Calculated properties

r2SCAN+D3(BJ)-ATM+SOC gives BiCdCsBr6 [P312, #149] (remark: doubtful) a directionally averaged hole effective mass (harmonic mean) of 5.944 m_0. EV93 gives SnGa4AlLa3O14 [P3, #143] a directionally averaged hole effective mass (harmonic mean) of 3.572 m_0. GAM predicts that an ultrathin sheet of ordered HfS1.5Se0.5 [Pm, #6] (1 layer) has a directionally averaged hole effective mass (harmonic mean) of 0.245 m_0. PBEsol predicts that M-NbGdO4 has a directionally averaged hole effective mass (harmonic mean) of 1.626 m_0 and a largest local spin magnetic moment μ_spin of 6.809 Bohr magnetons. PBEsol gives SrSc2SnO6 [R3] a directionally averaged hole effective mass (harmonic mean) of 2.043 m_0. LAK gives Al3Ga2PSb2As2 [C2, #5] a directionally averaged hole effective mass (harmonic mean) of 0.238 m_0. r2SCAN gives Ti6PbSrO14 [Pm, #6] a directionally averaged hole effective mass (harmonic mean) of 1.827 m_0, a median optical transition energy of 6.554 eV and an energy of mixing ΔE_mix (reference states: PbTi3O7 and SrTi3O7, both in space group P21/m) of -1.030 meV atom⁻¹. r2SCAN+rVV10 gives GaAlInAs2Sb [P1, #1] a directionally averaged hole effective mass (harmonic mean) of 0.134 m_0 and an energy of mixing ΔE_mix (reference states: InAl2As2Sb and InGa2As2Sb, both in space group Cm) of 1.788 meV atom⁻¹. LDA predicts that SrB2C2 [I4/mcm, #140] has a directionally averaged hole effective mass (harmonic mean) of 0.489 m_0. PBEsol gives Al2Ga3ScP6 [C222, #21] a directionally averaged hole effective mass (harmonic mean) of 0.640 m_0 and an energy of mixing ΔE_mix (reference states: Ga2AlP3 and Sc2AlP3, both in space group C222) of 31.79 meV atom⁻¹. LDA predicts that NbTaCdO6 [Cm, #8] has a directionally averaged hole effective mass (harmonic mean) of 1.070 m_0. BEEF-vdW predicts that NbSe2Cl2 [P-1] has a directionally averaged hole effective mass (harmonic mean) of 2.527 m_0. PBEsol predicts that In6AlGa3P10 [Pm] has a directionally averaged hole effective mass (harmonic mean) of 0.174 m_0 and an energy of mixing ΔE_mix (reference states: In3Al2P5 and In3Ga2P5, both in space group R3m) of 0.308 meV atom⁻¹. PBEsol gives Bi2Sr2O4BrCl [Pm, #6] a directionally averaged hole effective mass (harmonic mean) of 1.428 m_0. r2SCAN+D3(BJ)-ATM gives Ta2BaO6 [C2/m, #12] (remark: doubtful) a directionally averaged hole effective mass (harmonic mean) of 1.288 m_0. MS1 gives HfZrPdS6 [P1] a directionally averaged hole effective mass (harmonic mean) of 1.345 m_0.